At the transition-state theory on rev-vdW-DF2//r2SCAN+rVV10 level, AlCl3 adsorbed on a full inhibitor layer of aniline (bound by aniline → C6H6N* + ½ H2; 2.7 per nm²) on bare tungsten(110) (1.48 nm² cell, gas at 10 Pa) (remark: not checked against measurements; with estimated vibrations) shows a log₁₀ of the equilibrium fractional surface coverage of the undissociated molecule at 250 °C, reactions excluded of 0.0.
According to transition-state theory on r2SCAN+rVV10, (cyclopentadienyl)tris(dimethylamido)zirconium adsorbed on a full inhibitor layer of (dimethylamino)trimethylsilane (bound by SiMe3(NMe2) + H* → SiC3H9* + C2H7N; 2.5 per nm²) on amorphous HfO2 with 6.7 OH per nm² (1.19 nm² cell, gas at 10 Pa) (remark: not checked against measurements; one patch of a glass that a learned potential made; with estimated vibrations) has a log₁₀ of the equilibrium fractional surface coverage of the undissociated molecule at 250 °C, reactions excluded of -8.4.
At the transition-state theory on rev-vdW-DF2//r2SCAN+rVV10 level, bis(diethylamino)silane adsorbed on a full inhibitor layer of butanethiol (bound by BuSH → C4H9S* + ½ H2; 5.7 per nm²), less one molecule per cell, on bare Ru(0001) (1.57 nm² cell, gas at 10 Pa) (remark: not checked against measurements; with estimated vibrations) shows a log₁₀ of the equilibrium fractional surface coverage of the undissociated molecule at 250 °C, reactions excluded of -10.1.
At the transition-state theory on r2SCAN+rVV10 level, bis(ethylcyclopentadienyl)ruthenium adsorbed on a full inhibitor layer of pentanenitrile (bound by BuCN → C5H8N* + ½ H2; 2.8 per nm²), less one molecule per cell, on TiN (100), bare (1.78 nm² cell, gas at 10 Pa) (remark: not checked against measurements; its electronic state is in doubt; with estimated vibrations) shows a log₁₀ of the equilibrium fractional surface coverage of the undissociated molecule at 250 °C, reactions excluded of -1.6.